Computed values

formula	case	theory	shortest S-Al distance from the solute [angstrom]	shortest S-Rh distance from the solute [angstrom]	Voronoi volume of the S solute [Å³]
S substituting for Al at the Σ3 (111)[1-10] symmetric tilt grain boundary in CsCl-type RhAl	most stable site, one solute atom per 0.61 nm²	r2SCAN	2.27	2.30	14.1